First-principles data

When tetragonal BeRe₂ in No. 140 is calculated with r2SCAN, the E_f is -0.30 eV atom⁻¹.
We ran r2SCAN on Ti3Sn2O10 in Cmm2 and found that its E_f is -2.71 eV atom⁻¹.